Computed values

LiDyO2 (P21/c)
functional: r²SCAN
density: 6.46 g/cm³
energy above competing phases: 13 meV/atom

In2N2Zr3 (P6_3/mmc)
functional: r²SCAN
density: 7.45 g/cm³
cohesive energy: 5.64 eV/atom
states at Fermi level: 0.685 per eV per atom